Crystal  Case  Theory  Remark  Surface energy σ [J m-2]
hexagonal dinickel phosphide  (10-10) facet, film thickness 20.1 Å  PET-OMat-S (machine-learned potential)  -  1.27
layered hexagonal aluminum nitride  (0001) facet, film thickness 10.4 Å  DFT-LDA  doubtful: it includes the strain energy of another functional's geometry  1.15